Computed values

r2SCAN gives Fe1 Ge1 Ni3 (space group C2/c) a worst-axis resistivity scaling figure of merit ρ0 × λ of 20.8 ×10⁻¹⁶ Ω m² and a current spin polarization of 82 %.
r2SCAN gives CaRh3P2 (space group C2/m) a worst-axis resistivity scaling figure of merit ρ0 × λ of 105 ×10⁻¹⁶ Ω m².
r2SCAN predicts that Al2 Mg1 Y1 (space group P4/mmm) has a worst-axis resistivity scaling figure of merit ρ0 × λ of 17.9 ×10⁻¹⁶ Ω m².
r2SCAN predicts that B6 Ca1 V2 (space group Immm) has a worst-axis resistivity scaling figure of merit ρ0 × λ of 17.1 ×10⁻¹⁶ Ω m².
r2SCAN gives Fe1 Ta6 W5 (space group Immm) a worst-axis resistivity scaling figure of merit ρ0 × λ of 13.9 ×10⁻¹⁶ Ω m².
r2SCAN gives CaAu2Zn3 (space group P6/mmm) a worst-axis resistivity scaling figure of merit ρ0 × λ of 20.3 ×10⁻¹⁶ Ω m².
r2SCAN gives In5 Pt1 (space group P2₁/m) a worst-axis resistivity scaling figure of merit ρ0 × λ of 17.9 ×10⁻¹⁶ Ω m².
r2SCAN predicts that N3 P1 V1 (space group Amm2) has a worst-axis resistivity scaling figure of merit ρ0 × λ of 404 ×10⁻¹⁶ Ω m² and a current spin polarization of 29 %.
r2SCAN gives cobalt monoboride (space group Cmcm) a worst-axis resistivity scaling figure of merit ρ0 × λ of 26.8 ×10⁻¹⁶ Ω m².
r2SCAN gives Pb2 Tc1 Th6 (space group P-62m) a worst-axis resistivity scaling figure of merit ρ0 × λ of 28.4 ×10⁻¹⁶ Ω m².
r2SCAN predicts that Co7 Mn2 Sc3 (space group R-3m) has a worst-axis resistivity scaling figure of merit ρ0 × λ of 20.8 ×10⁻¹⁶ Ω m² and a current spin polarization of 35 %.
r2SCAN gives Co3 Ge4 Zr2 (space group Cmce) a worst-axis resistivity scaling figure of merit ρ0 × λ of 35.3 ×10⁻¹⁶ Ω m².
r2SCAN gives In2 Pd3 Zn2 (space group C2/m) a worst-axis resistivity scaling figure of merit ρ0 × λ of 13.5 ×10⁻¹⁶ Ω m².
r2SCAN gives Ga3 Rh2 Sr4 (space group C2/m) a worst-axis resistivity scaling figure of merit ρ0 × λ of 33.8 ×10⁻¹⁶ Ω m².
r2SCAN predicts that V5Ru6Pd (space group Immm) has a worst-axis resistivity scaling figure of merit ρ0 × λ of 20.9 ×10⁻¹⁶ Ω m² and a current spin polarization of 17 %.
r2SCAN gives La2RuPd (space group P4/mmm) a worst-axis resistivity scaling figure of merit ρ0 × λ of 31.4 ×10⁻¹⁶ Ω m².
r2SCAN predicts that As1 Hf1 Rh1 (space group Pnma) has a worst-axis resistivity scaling figure of merit ρ0 × λ of 266 ×10⁻¹⁶ Ω m².
r2SCAN gives O1 Pd1 Sc4 Sn1 (space group Cmcm) a worst-axis resistivity scaling figure of merit ρ0 × λ of 91.7 ×10⁻¹⁶ Ω m².
r2SCAN gives C1 N1 Ni6 Zn2 (space group P4/mmm) a worst-axis resistivity scaling figure of merit ρ0 × λ of 19.5 ×10⁻¹⁶ Ω m².
r2SCAN+rVV10 gives Y4SiTe2S (space group P2/m) a worst-axis resistivity scaling figure of merit ρ0 × λ of 46.5 ×10⁻¹⁶ Ω m².
r2SCAN predicts that Al7 Au3 Tm1 (space group R-3c) has a worst-axis resistivity scaling figure of merit ρ0 × λ of 64.2 ×10⁻¹⁶ Ω m².
r2SCAN gives Au1 Cu1 Mg3 Y3 Zn1 (space group P-6) a worst-axis resistivity scaling figure of merit ρ0 × λ of 21.9 ×10⁻¹⁶ Ω m².
r2SCAN gives Ce2 Ge4 Ir1 Pd1 (space group Amm2) a worst-axis resistivity scaling figure of merit ρ0 × λ of 53.6 ×10⁻¹⁶ Ω m².
r2SCAN gives Ba3 La1 O9 Ta2 (space group P-3m1) a worst-axis resistivity scaling figure of merit ρ0 × λ of 31.0 ×10⁻¹⁶ Ω m².